Computed values

At the r²SCAN level, monoclinic Pd2RuCoLa8 (space group P2/m) shows a bulk resistivity times mean free path along the axis where the product is largest of 31.1 ×10⁻¹⁶ Ω m².
At the r²SCAN level, ScNbCu (space group P4/nmm) shows a bulk resistivity times mean free path along the axis where the product is largest of 22.2 ×10⁻¹⁶ Ω m².
At the r²SCAN level, tetragonal Pt14PdW (space group P4/mmm) shows a bulk resistivity times mean free path along the axis where the product is largest of 9.25 ×10⁻¹⁶ Ω m².
According to r²SCAN, C14 Os2Y (space group P63/mmc) has a bulk resistivity times mean free path along the axis where the product is largest of 12.6 ×10⁻¹⁶ Ω m².
According to r²SCAN, orthorhombic Ag3Ba2Ge (space group Pmm2) has a bulk resistivity times mean free path along the axis where the product is largest of 31.7 ×10⁻¹⁶ Ω m².
At the r²SCAN level, monoclinic Ga7Pd4La3 (space group C2/m) shows a bulk resistivity times mean free path along the axis where the product is largest of 38.0 ×10⁻¹⁶ Ω m².
According to r²SCAN, monoclinic Au7La3Ge4 (space group C2/m) has a bulk resistivity times mean free path along the axis where the product is largest of 42.2 ×10⁻¹⁶ Ω m².
According to r²SCAN, CaMg2Zn6 (space group Immm) has a bulk resistivity times mean free path along the axis where the product is largest of 15.5 ×10⁻¹⁶ Ω m².
According to r²SCAN, rhombohedral InZr6C (space group R-3) has a bulk resistivity times mean free path along the axis where the product is largest of 32.0 ×10⁻¹⁶ Ω m² and a spin polarization of the current of 27 %.
At the r²SCAN level, tetragonal Ru2ThGe2 (space group I4/mmm) shows a bulk resistivity times mean free path along the axis where the product is largest of 22.8 ×10⁻¹⁶ Ω m².
At the r²SCAN level, orthorhombic Ga4PtCoSc2 (space group Amm2) shows a bulk resistivity times mean free path along the axis where the product is largest of 28.5 ×10⁻¹⁶ Ω m².
According to r²SCAN+rVV10, orthorhombic PdTe2Se4 (space group Cmmm) has a bulk resistivity times mean free path along the axis where the product is largest of 18.0 ×10⁻¹⁶ Ω m².